At the GGA-PBEsol level, a neutral Ni_{S} center (next to 1 Ni and 3 Rh) in NiRh5S8 (space group I-4m2, no. 119) (28 atoms/cell) (remark: doubtful: the cell isn't fully relaxed) shows a mean density of states in a window of roughly ±0.4 eV centred on E_F of 0.714 states/eV per atom.